ordered PdGe₀.₅Si₀.₅ in P4/mmm, at the lattice parameters of Ni₂GeSi; DFT (PBE); average nearest-neighbor distance ⟨d_NN⟩ 2.522 angstrom; mean distance d_avg of the 13 nearest atoms from the Pd site 2.666 angstrom
CsNaF2 in R-3m, +1.5% biaxial strain in the (0001) plane, other dimensions held; DFT (PBE); average nearest-neighbor distance ⟨d_NN⟩ 2.660 angstrom; smallest first-neighbour distance of cesium 2.963 angstrom; maximum first-shell bond length around cesium 2.963 angstrom
Zn₄Mg₃S₂Se₅ in R3m, +2.25% shear, axes [11̄00] and [0001]; DFT (PBE); average nearest-neighbor distance ⟨d_NN⟩ 2.467 angstrom; smallest first-neighbour distance of selenium 2.478 angstrom; maximum first-shell bond length around selenium 2.597 angstrom
zirconium molybdenum nitride (ZrMoN₂) in P6̄m2, +1.5% shear, axes [11̄00] and [112̄0]; DFT (PBEsol); average nearest-neighbor distance ⟨d_NN⟩ 2.172 angstrom; smallest first-neighbour distance of molybdenum 2.135 angstrom; maximum first-shell bond length around molybdenum 2.149 angstrom
HfW₅CN₅ in P3m1, at the lattice parameters of Ti₅HfCN₅; DFT (PBEsol); average nearest-neighbor distance ⟨d_NN⟩ 2.104 angstrom; mean distance d_avg of the 6 nearest atoms from the W site 2.129 angstrom
TaNbO5 in Cm, +6.75% shear strain between [100] and [010]; DFT (r2SCAN); average nearest-neighbor distance ⟨d_NN⟩ 1.873 angstrom; smallest first-neighbour distance of tantalum 1.846 angstrom; maximum first-shell bond length around tantalum 2.169 angstrom
intermetallic FePtPdNi in Pmm2, +3.6% (001) biaxial strain, out-of-plane dimension fixed; DFT (PBE); average nearest-neighbor distance ⟨d_NN⟩ 2.690 angstrom; smallest first-neighbour distance of nickel 2.622 angstrom; maximum first-shell bond length around nickel 2.772 angstrom
HfZr3N4 in C2/m, +2.4% uniaxial strain along [010], other dimensions held; DFT (r2SCAN); average nearest-neighbor distance ⟨d_NN⟩ 2.268 angstrom; smallest first-neighbour distance of zirconium 2.293 angstrom; maximum first-shell bond length around zirconium 2.351 angstrom